| crystal | case | theory | remark | result |
|---|---|---|---|---|
| amorphous InZnO_x (In/Zn = 2/1) | In atom (bonded to 5 O; 3.43 Å from the defect) at an O vacancy (charge +2; the missing O was bonded to 3 In; nearest metals In at 2.4 Å, In at 2.5 Å, Zn at 2.8 Å, In at 3.2 Å and In at 3.4 Å) | HSE06 on r2SCAN geometries | such values missed their lab check, which had only other elements; a learned potential made the glass | indium-115 quadrupolar coupling C_Q 96 MHz |
| amorphous InGaO_x (In/Ga = 1/2) | O atom (bonded to 2 In and 2 Ga; to 2 In and 1 Ga without the defect; 3.58 Å from the defect) at interstitial H (charge -1; as a hydroxyl; nearest metals Ga at 2.4 Å, Ga at 2.5 Å, Ga at 2.7 Å, Ga at 2.8 Å and In at 3.2 Å) | r2SCAN meta-GGA | not checked against measurements; a learned potential made the glass; it may ionize in a larger cell; metals trap two of the electrons, and in HSE06 such forms are almost never as stable as charge +1; without the cell's charged background, about 0.2 eV higher per unit of positive charge; with the core hole its sign may differ | initial-state O 1s core-level binding energy shift relative to the O average in the defect-free film -0.03 eV; initial-state O 1s core-level shift (CLS) from the same atom's binding energy in the pristine structure 0.11 eV |
| H2O2-adsorbed hydroxylated m-HfO2 (001) surface, 7.6 bridging OH groups/nm² | coverage 0.95 per nm², intact | rev-vdW-DF2//r2SCAN+rVV10 | not checked against measurements | electronic adsorption energy ΔE_ads, exothermic negative -1.11 eV |
| zircon-type hafnium orthosilicate | La_Hf-Al_Si, charge -1, spin 1/2, about C1 symmetry, nucleus: Al with 4 O at 1.69 to 1.75 Å, part of the defect, 1.75 Å from the atom with the most spin | r2SCAN on HSE06 geometries | - | ²⁷Al nuclear quadrupole coupling constant (NQCC) -10.9 MHz; site spin magnetisation (Voronoi-cell integration) -0.009 electrons |